Calculated properties

With r2SCAN, we obtain for SrCaPdPt (space group Amm2, No. 38) a permittivity at 633 nm (ε1) of 1.1 and a permittivity at 633 nm (ε2) of 13.

With r2SCAN, we obtain for W3B2 (space group P4/mbm, No. 127) a permittivity at 633 nm (ε1) of -16 and a permittivity at 633 nm (ε2) of 25.

Calculations on Ni2ZrIn (space group Pmma) with r2SCAN yield a permittivity at 633 nm (ε1) of -4.3 and a permittivity at 633 nm (ε2) of 22.

Calculations on Sc3S2 (space group R-3m, No. 166) with r2SCAN yield a permittivity at 633 nm (ε1) of -6.4 and a permittivity at 633 nm (ε2) of 10.

With r2SCAN, we obtain for CaLa3Ir2 (space group Ibam, No. 72) a permittivity at 633 nm (ε1) of -0.86 and a permittivity at 633 nm (ε2) of 11.

Calculations on TiW (space group Pmmn, No. 59) with r2SCAN yield a permittivity at 633 nm (ε1) of -0.20 and a permittivity at 633 nm (ε2) of 23.

With r2SCAN, we obtain for Y10Si3Sb3 (space group P-62m, No. 189) a permittivity at 633 nm (ε1) of 3.9 and a permittivity at 633 nm (ε2) of 15.

With r2SCAN, we obtain for Pt3Ga2As (space group Cmcm, No. 63) a permittivity at 633 nm (ε1) of -6.2 and a permittivity at 633 nm (ε2) of 13.

With r2SCAN, we obtain for Zr3Zn4Al2 (space group C2/m) a permittivity at 633 nm (ε1) of 3.0 and a permittivity at 633 nm (ε2) of 18.

Calculations on Sr2Au4ZnIn3 (space group P-4m2, No. 115) with r2SCAN yield a permittivity at 633 nm (ε1) of -16 and a permittivity at 633 nm (ε2) of 18.

Calculations on Nd3Tl (space group Pm-3m, No. 221) with r2SCAN yield a permittivity at 633 nm (ε1) of -9.1 and a permittivity at 633 nm (ε2) of 23.

With r2SCAN, we obtain for La2Mg16Al (space group R3m, No. 160) a permittivity at 633 nm (ε1) of -21 and a permittivity at 633 nm (ε2) of 21.

Calculations on Sc3Pd12Sn (space group P4/mmm, No. 123) with r2SCAN yield a permittivity at 633 nm (ε1) of 12 and a permittivity at 633 nm (ε2) of 24.

With r2SCAN, we obtain for BaPt3GeSi (space group Cmcm) a permittivity at 633 nm (ε1) of 3.6 and a permittivity at 633 nm (ε2) of 11.

With r2SCAN, we obtain for PrCo4B (space group P6/mmm) a permittivity at 633 nm (ε1) of -2.3 and a permittivity at 633 nm (ε2) of 23.

Calculations on Ni6InAl (space group P4/mmm) with r2SCAN yield a permittivity at 633 nm (ε1) of -12 and a permittivity at 633 nm (ε2) of 22.

With r2SCAN, we obtain for tungsten hemicarbide (W2C) (space group Pbcn, No. 60) a permittivity at 633 nm (ε1) of -3.1 and a permittivity at 633 nm (ε2) of 18.

Calculations on Ca3Au2Ge3 (space group Cmcm, No. 63) with r2SCAN yield a permittivity at 633 nm (ε1) of 8.4 and a permittivity at 633 nm (ε2) of 15.

With r2SCAN, we obtain for BaPt5Ga3 (space group Cmcm, No. 63) a permittivity at 633 nm (ε1) of -2.0 and a permittivity at 633 nm (ε2) of 19.

With r2SCAN, we obtain for V2W3Mo2 (space group C2/m, No. 12) a permittivity at 633 nm (ε1) of -0.73 and a permittivity at 633 nm (ε2) of 26.

With r2SCAN, we obtain for AgZnAl4 (space group C2/m, No. 12) a permittivity at 633 nm (ε1) of -35 and a permittivity at 633 nm (ε2) of 32.

Calculations on Pd2Cu5Si (space group Pbam, No. 55) with r2SCAN yield a permittivity at 633 nm (ε1) of -9.8 and a permittivity at 633 nm (ε2) of 13.

With r2SCAN, we obtain for La2Ni5Zn5 (space group Pmmm) a permittivity at 633 nm (ε1) of -4.3 and a permittivity at 633 nm (ε2) of 13.

Calculations on Sr3IrCu (space group Pmmn) with r2SCAN yield a permittivity at 633 nm (ε1) of 0.82 and a permittivity at 633 nm (ε2) of 13.

With r2SCAN, we obtain for Ag3Au4Ga4 (space group P-1, No. 2) a permittivity at 633 nm (ε1) of -18 and a permittivity at 633 nm (ε2) of 18.

With r2SCAN, we obtain for CaZr4Ru5 (space group P4/mmm, No. 123) a permittivity at 633 nm (ε1) of 1.0 and a permittivity at 633 nm (ε2) of 18.

With r2SCAN, we obtain for ScZr4Zn (space group C2/c) a permittivity at 633 nm (ε1) of -5.4 and a permittivity at 633 nm (ε2) of 23.

With r2SCAN, we obtain for Mg2Ag5Al5 (space group Pmmm) a permittivity at 633 nm (ε1) of -12 and a permittivity at 633 nm (ε2) of 26.

Calculations on La8Al2Ge (space group C2/m, No. 12) with r2SCAN yield a permittivity at 633 nm (ε1) of -6.8 and a permittivity at 633 nm (ε2) of 25.

With r2SCAN, we obtain for MgRh7 (space group Fm-3m) a permittivity at 633 nm (ε1) of -34 and a permittivity at 633 nm (ε2) of 22.

With r2SCAN, we obtain for NiTi6N4 (space group Cmcm, No. 63) a permittivity at 633 nm (ε1) of -3.6 and a permittivity at 633 nm (ε2) of 16.

With r2SCAN, we obtain for La5ScAg4 (space group P4/mmm) a permittivity at 633 nm (ε1) of -3.3 and a permittivity at 633 nm (ε2) of 13.